Within HSE06, boron substituting for silicon neighboring a carbon interstitial in 4H-SiC [P6_3mc, hexagonal] (4H polytype, charge 0, spin 1/2, on the hexagonal site of Si, about Cs symmetry, nucleus: C with 1 B at 1.58 Å and 3 Si at 1.86 to 1.95 Å, 2.49 Å from the atom with the most spin, mean of 2 alike) is found to have a principal ¹³C hyperfine coupling constant of smallest magnitude of 43.9 MHz, an intermediate-magnitude principal value of the ¹³C hyperfine tensor of 44.3 MHz, a principal ¹³C hyperfine coupling constant of largest magnitude of 54.1 MHz and a part of the ¹³C hyperfine constant a_iso due to core-electron spin polarization of -2.34 MHz. Within HSE06, nitrogen on a lattice site neighboring a carbon vacancy in diamond (C) (charge -1, spin 1, about C3v symmetry, nucleus: C with 4 C at 1.53 to 1.55 Å, 2.44 Å from the atom with the most spin, mean of 3 alike) is found to have a principal ¹³C hyperfine coupling constant of smallest magnitude of 11.8 MHz, an intermediate-magnitude principal value of the ¹³C hyperfine tensor of 12.0 MHz, a principal ¹³C hyperfine coupling constant of largest magnitude of 17.2 MHz and a part of the ¹³C hyperfine constant a_iso due to core-electron spin polarization of -1.60 MHz. Within HSE06, carbon substituting for silicon neighboring magnesium substituting for silicon in α-quartz SiO2 (charge -1, spin 1/2, about C1 symmetry, nucleus: C with 3 O at 1.21 to 1.32 Å, part of the defect, 2.55 Å from the atom with the most spin) is found to have a principal ¹³C hyperfine coupling constant of smallest magnitude of -0.97 MHz, an intermediate-magnitude principal value of the ¹³C hyperfine tensor of -1.24 MHz, a principal ¹³C hyperfine coupling constant of largest magnitude of 1.67 MHz and a part of the ¹³C hyperfine constant a_iso due to core-electron spin polarization of 0.07 MHz.